[r2SCAN] Sr2IrPdN (#123), recoil-free γ-ray resonance absorption by iridium-193: QS(Ir) = -9.74 mm/s, electric field gradient V_zz at Ir = -63.1 ×10²¹ V/m², EFG asymmetry parameter η at the Ir site = 0.00
[r2SCAN] Pd9Ag2Au (P4/mmm), 197Au Mössbauer spectrum: QS(Au) = -0.04 mm/s
[r2SCAN] IrPtSb4 (#14), recoil-free γ-ray resonance absorption by iridium-193: QS(Ir) = -0.79 mm/s, electric field gradient V_zz at Ir = -5.02 ×10²¹ V/m², EFG asymmetry parameter η at the Ir site = 0.40
[r2SCAN] Hf6AuSb2 (#189), recoil-free γ-ray resonance absorption by gold-197: QS(Au) = 0.60 mm/s, electric field gradient V_zz at Au = 5.67 ×10²¹ V/m², EFG asymmetry parameter η at the Au site = 0.00
[r2SCAN] Zr2NiIr (Amm2), 193Ir Mössbauer spectrum: QS(Ir) = 3.71 mm/s, electric field gradient V_zz at Ir = 23.7 ×10²¹ V/m², EFG asymmetry parameter η at the Ir site = 0.29
[r2SCAN+rVV10] La4Ir2Br (#166), recoil-free γ-ray resonance absorption by iridium-193: QS(Ir) = -1.66 mm/s, electric field gradient V_zz at Ir = -10.8 ×10²¹ V/m², EFG asymmetry parameter η at the Ir site = 0.00
[r2SCAN+rVV10] BaYAuTe3 (Pnma), 197Au Mössbauer spectrum: QS(Au) = -0.55 mm/s, electric field gradient V_zz at Au = -5.20 ×10²¹ V/m², EFG asymmetry parameter η at the Au site = 0.17
[r2SCAN] Li4Ir2GaSi (P-4m2), 193Ir Mössbauer spectrum: QS(Ir) = 0.70 mm/s, electric field gradient V_zz at Ir = 3.97 ×10²¹ V/m², EFG asymmetry parameter η at the Ir site = 0.96
[r2SCAN] ZrPd6Au (#123), recoil-free γ-ray resonance absorption by gold-197: QS(Au) = 0.17 mm/s, electric field gradient V_zz at Au = 1.62 ×10²¹ V/m², EFG asymmetry parameter η at the Au site = 0.00
[r2SCAN] La2AuAl3 (#194), recoil-free γ-ray resonance absorption by gold-197: QS(Au) = -0.02 mm/s, electric field gradient V_zz at Au = -0.159 ×10²¹ V/m², EFG asymmetry parameter η at the Au site = 0.00
[r2SCAN] Ba2AuZnSn2 (#187), recoil-free γ-ray resonance absorption by gold-197: QS(Au) = 3.02 mm/s, electric field gradient V_zz at Au = 28.5 ×10²¹ V/m², EFG asymmetry parameter η at the Au site = 0.00
[r2SCAN] TaRuIrGa (#119), recoil-free γ-ray resonance absorption by iridium-193: QS(Ir) = 1.80 mm/s, electric field gradient V_zz at Ir = 11.7 ×10²¹ V/m², EFG asymmetry parameter η at the Ir site = 0.00